Calculated properties

At the r2SCAN meta-GGA level, TaV2C2 (C2) shows a D_calc of 9.15 g/cm^3, an energy above the convex hull of competing phases of 33 meV/atom, a cohesive energy (E_coh) of 7.13 eV per atom and an electronic density of states at the Fermi level N(EF) of 0.40 per eV per atom.
According to r2SCAN meta-GGA, Co3Ga (#123) has a D_calc of 8.89 g/cm^3, an energy above the convex hull of competing phases of 43 meV/atom, a cohesive energy (E_coh) of 4.32 eV per atom and an electronic density of states at the Fermi level N(EF) of 0.72 per eV per atom.